DFT results

Within PBEsol, Ni6Ga4AlSn (I4/mmm) (remark: without LO-TO splitting) is found to have a highest phonon wavenumber at q = 0 (without LO–TO splitting) of 274 cm-1.
Ni3Sn (P63/mmc) (+2.4% uniaxial strain along [1-100], other dimensions held) was studied in PBEsol, where its min. optical phonon freq. at Γ (imag. as negative) equals 96.55 cm-1.
SrMgGa2 (R3m) was studied in SevenNet-l3i5 (machine-learned potential), where its atomic volume equals 26.6 Å3/atom.
FeMn3Al4 (P4/mmm) was studied in r²SCAN, where its mass per unit volume equals 5.243 g/cm³, its ⟨dNN⟩ equals 2.555 Å, its a equals 2.796 Å, its c-axis lattice parameter equals 13.31 Å and its Mn-site bond length averaged over the 8 nearest neighbours equals 2.643 Å.
SrAuCuSi2 (I-4m2) was studied in HSE06, where its atomic volume equals 18.7 Å3/atom.
ZnCrO4 (P2/c) was studied in mBJ, where its calculated direct gap Eg,dir equals 1.222 eV.
Within PBEsol, SrPbP (P4/nmm) (4.5 GPa) is found to have a DOS within ~0.2 eV of EF of 0.243 states/eV per atom.
Within MACE-MPA-0 (machine-learned potential), CuPt-ordered Ga2PAs (R3m) (+1% biaxial strain in the (0001) plane) is found to have a strain-induced change in total energy of 2.149 meV/atom and a mean in-plane stress σ∥ (positive = tensile) of 1.528 GPa.
BaAg2SnTe4 (I222) was studied in HSE06, where its formation energy equals -0.68 eV atom⁻¹.
Rh2B3 (P6_3/mmc) was studied in SCAN+rVV10, where its DOS within ~0.2 eV of EF equals 0.379 states/eV per atom.
CaNiPdSi2 (I-4m2) was studied in PBEsol, where its formation energy equals -0.74 eV atom⁻¹.
B2PAs (P-4m2) was studied in r²SCAN, where its a equals 3.292 Å, its c-axis lattice parameter equals 4.662 Å, its mass per unit volume equals 4.190 g/cm³, its ⟨dNN⟩ equals 2.000 Å, its shortest As nearest-neighbour distance equals 2.052 Å and its longest As–X distance (X = first-shell neighbor) equals 2.052 Å.
Zr2VC3 (I4/mmm) was studied in HSE06 (remark: doubtful: it includes the strain energy of another functional's geometry), where its formation energy equals -0.67 eV atom⁻¹.
ZrSe2Br2 (C2/m) (biaxially strained by -2.4% in the (001) plane) was studied in rVV10, where its calculated Eg equals 0.97 eV.
Within PET-MAD-S 1.6 (machine-learned potential), Hf2Si (I4/mcm) (-1% [110] uniaxial strain) is found to have a min. optical phonon freq. at Γ (imag. as negative) of 101.9 cm-1.
Within r²SCAN, Ga3NPSb (P3m1) (under +2.25% shear between [0001] and [11-20]) (remark: without LO-TO splitting) is found to have a highest phonon wavenumber at q = 0 (without LO–TO splitting) of 579 cm-1.
ZnYSn2 (P4/mmm) was studied in rVV10, where its calculated Eg equals 0.00 eV.
MoCu4Al3 (P4/mmm) (lattice fixed to that of MoRu4Al3) was studied in r²SCAN, where its calculated Eg equals 0.00 eV.
Zn2STe (P3m1) (+3% [11-20] uniaxial strain) was studied in r²SCAN, where its atomic volume equals 24.3 Å3/atom.
Within HSE06, SrMgTi2SnO8 (Cm) is found to have a mass per unit volume of 4.617 g/cm³, a ⟨dNN⟩ of 1.994 Å, an a of 10.95 Å, a cell length b of 6.080 Å, a c-axis lattice parameter of 5.231 Å and a conventional unit cell angle β of 110.3 °.
Within LDA, 1T-PtS2 (P-3m1) (-3% biaxial strain in the (10-10) plane) is found to have a strain-induced change in total energy of 15.91 meV/atom and a mean in-plane stress σ∥ (positive = tensile) of -5.186 GPa.
Ba2MgCd3Ge4 (C222) (+1% biaxial strain in (001), no Poisson relaxation) was studied in PBEsol (remark: without LO-TO splitting), where its highest phonon wavenumber at q = 0 (without LO–TO splitting) equals 230 cm-1.
LaCu2Al3 (P6/mmm) was studied in PBEsol, where its a equals 5.420 Å, its c-axis lattice parameter equals 4.078 Å, its mass per unit volume equals 5.553 g/cm³ and its ⟨dNN⟩ equals 2.663 Å.
AgTaSe3 (Cmcm) was studied in HSEsol, where its calculated Eg equals 0.00 eV.
AlB2-type NbB2 was studied in LDA, where its DOS within ~0.2 eV of EF equals 0.324 states/eV per atom and its avg. Fermi velocity vF equals 8.486 10⁵ m/s.
Within HSE06, Ag3Al (Cmmm) (lattice fixed to that of Zn3Al) (remark: doubtful: it relaxed to a cell whose proportions differ from the given one's by over 8%) is found to have a DOS within ~0.2 eV of EF of 0.205 states/eV per atom and an avg. Fermi velocity vF of 12.50 10⁵ m/s.
Mg2TaN3 (C2/m) was studied in PBEsol, where its vL (polycrystal) equals 7.270 km s⁻¹, its polycrystalline shear wave velocity equals 4.431 km s⁻¹ and its Debye temperature ΘD from the average sound velocity equals 668.9 K.
Within DD-r2SCANH, Sr2Ca2IBr7 (Cm) is found to have a calculated Eg of 6.87 eV.
Within PET-OMat-S (machine-learned potential), LiBTiO4 (I-4) is found to have an atomic volume of 11.2 Å3/atom.
HfTi2SiO8 (Cmm2) was studied in PBEsol, where its formation energy equals -3.06 eV atom⁻¹.
Within HSE06, Ba2TcH7 (Cm) (under +4.5% shear between [001] and [010]) (remark: doubtful: the cell may not be fully relaxed; without LO-TO splitting) is found to have a highest phonon wavenumber at q = 0 (without LO–TO splitting) of 1954 cm-1.
Within PBEsol, K2MgGeO4 (I-4) is found to have an atomic volume of 15.4 Å3/atom.